Calculated properties

monoclinic ordered Ga$_{6}$Te$_{1.5}$Se$_{1.5}$S$_{2}$ [P2/m] by r²SCAN → DOS near E$_{F}$ (about ±0.4 eV) 0.308 states/eV per atom